Calculated properties

Crystal & Space group & Case & measured & Functional & Result \\
\hline
K3PuCl6 & R-3 & - & - & r2SCAN+U & formation enthalpy -2.34 eV atom⁻¹ \\
ScTaRu & I4/mmm & - & - & r2SCAN & size of the Ta NMR quadrupolar coupling CQ 353 MHz; highest zero-field quadrupole resonance frequency of the Ta nuclei 75.7 MHz; Vzz(Ru) -0.93 ×10²¹ V/m²; quadrupole asymmetry parameter for ruthenium 0.00; size of the Ru NMR quadrupolar coupling CQ 10.4 MHz; highest zero-field quadrupole resonance frequency of the Ru nuclei 3.12 MHz \\
LaBS3 & P21/m & - & - & r2SCAN & average Bader volume of La 21.3 Å^3; average Bader volume of B 4.3 Å^3; average Bader volume of S 28.1 Å^3 \\
CsSmGeS4 & P212121 & - & density 4.12 g/cm³ (orthorhombic, calculated from X-ray cell) & r2SCAN+rVV10 & shear modulus μ 13.8 GPa; elastic modulus (E) 35.1 GPa; Poisson ratio 0.28; theoretical density 4.15 g/cm^3; B 25.7 GPa; universal anisotropy 1.1 \\
ordered Mg0.5Zn0.5Ga & Pnma & - & - & r2SCAN & σ_abs/V for a small spherical nanoparticle in water at λ = 400–700 nm 5.5 μm²/μm³; σ_abs/V for a small spherical nanoparticle in water at λ = 700–1350 nm 2.5 μm²/μm³ \\
Y2RhGe & P2_1/m & - & - & r2SCAN & elastic constant C44 39.9 GPa; elastic constant C55 30.2 GPa; elastic constant C66 43.3 GPa; elastic constant C15 -2.2 GPa; elastic constant C25 2.0 GPa; elastic constant C35 5.5 GPa \\
Rb3Ce3TiTe8 & R-3m & - & - & r2SCAN+rVV10 & average QTAIM charge of Rb 0.79 e; average QTAIM charge of Ce 1.70 e; average QTAIM charge of Ti 1.61 e; average QTAIM charge of Te -1.13 e \\
PuB4O8 & C2/c & - & - & r2SCAN & modulus of the Pu atomic spin moment with SO coupling 3.47 μB; net spin moment μS from a spin-orbit calculation 3.85 μB per formula unit \\
CaBiMgO4 & Imma & - & - & r2SCAN & ωp 1.33 eV; root-mean-square Fermi velocity 2.05 ×10⁵ m/s; figure of merit ρ0λ 60.1 ×10⁻¹⁶ Ω m²; lowest Drude plasma frequency 0.97 eV; max. plasma freq. 1.63 eV; best-axis ρλ 44.2 ×10⁻¹⁶ Ω m² \\
MgSe2 & Pnnm & - & - & r2SCAN & formation enthalpy -0.95 eV atom⁻¹ \\
CeGa3(BO3)4 & R32 & - & - & HSE06 & calculated lowest direct bandgap 4.61 eV \\
Zr2Co3Ga & P6_3/mmc & - & - & r2SCAN & ρλ product along the least favorable axis 43.7 ×10⁻¹⁶ Ω m² \\
SrGdCuTe2Se & Cmcm & - & - & r2SCAN+rVV10 & Vzz(Te) 13.2 ×10²¹ V/m²; quadrupole asymmetry parameter for tellurium 0.27; Vzz(Se) 10.7 ×10²¹ V/m²; quadrupole asymmetry parameter for selenium 0.76 \\
CuMgCl4 & P21/c & - & - & r2SCAN+rVV10 & magnetization M 0.00 μ_B/atom \\
C11H11CdNO5 & P-1 & - & - & r2SCAN+rVV10 & average Bader volume of N 11.1 Å^3; average Bader volume of H 6.4 Å^3; average Bader volume of Cd 14.7 Å^3; average Bader volume of C 9.3 Å^3; average Bader volume of O 15.8 Å^3 \\
ScTiSi2 & Amm2 & - & - & r2SCAN & ωp 3.13 eV; root-mean-square Fermi velocity 3.77 ×10⁵ m/s; figure of merit ρ0λ 19.3 ×10⁻¹⁶ Ω m²; lowest Drude plasma frequency 2.45 eV; max. plasma freq. 4.04 eV; best-axis ρλ 11.4 ×10⁻¹⁶ Ω m² \\
CH3N4NaO2 & P2_1/c & - & - & r2SCAN+rVV10 & elastic constant C11 35.4 GPa; elastic constant C12 11.3 GPa; elastic constant C13 21.3 GPa; elastic constant C22 73.1 GPa; elastic constant C23 34.7 GPa; elastic constant C33 72.1 GPa \\
Th4P3N2 & C2/m & - & - & r2SCAN & interband imaginary permittivity ε″ at 3 eV 7.8; interband imaginary permittivity ε″ at 5 eV 9.5 \\
HfPdCuSi2 & I-4m2 & - & - & r2SCAN & reflectance (λ = 450 nm) 50 %; reflectance (λ = 550 nm) 52 %; reflectance (λ = 633 nm) 50 %; reflectance (λ = 650 nm) 48 % \\
SmTaO4 & C2/c & - & - & r2SCAN & formation enthalpy -3.53 eV atom⁻¹ \\
TlPuSn2I8 & P2/m & tin-119 Mössbauer spectra & - & r2SCAN & Sn Mössbauer shift δ (w.r.t. CaSnO3 or SnO2) 4.01 mm/s; electric quadrupole splitting at the tin nucleus 0.26 mm/s; Vzz(Sn) -3.03 ×10²¹ V/m²; quadrupole asymmetry parameter for tin 0.47 \\
Y2RhB10 & Pbam & - & - & r2SCAN & interband imaginary permittivity ε″ at 0.5 eV 17; interband imaginary permittivity ε″ at 0.75 eV 13; interband imaginary permittivity ε″ at 1 eV 12; interband imaginary permittivity ε″ at 1.25 eV 9.7; interband imaginary permittivity ε″ at 1.5 eV 11; interband imaginary permittivity ε″ at 2 eV 12 \\
MgNi2As2 & C2/m & - & - & r2SCAN & interband imaginary permittivity ε″ at 0.5 eV 40; interband imaginary permittivity ε″ at 0.75 eV 33; interband imaginary permittivity ε″ at 1 eV 21; interband imaginary permittivity ε″ at 1.25 eV 18; interband imaginary permittivity ε″ at 1.5 eV 16; interband imaginary permittivity ε″ at 2 eV 16 \\
La3PS2 & P-3m1 & - & - & r2SCAN+rVV10 & average Bader volume of La 22.5 Å^3; average Bader volume of P 31.3 Å^3; average Bader volume of S 28.8 Å^3 \\